Calculated properties

N_i near the a-SiO₂/a-InGaZnO₄ interface, 1.8 Å into the amorphous InGaZnO4 from interface 2, bonded to 1 Ga + 2 O at charge +3, bonded to 1 In + 1 O + 1 Si + 1 Zn at charge -1 | TASK (remark: one site in one model; the glass itself may hold the carrier; includes a wider rearrangement of the stack; its depth differs with its charge; the same calculation in HSE06 missed its lab check) | (0/-1) charge transition level above the VBM of amorphous InGaZnO₄ 2.44 eV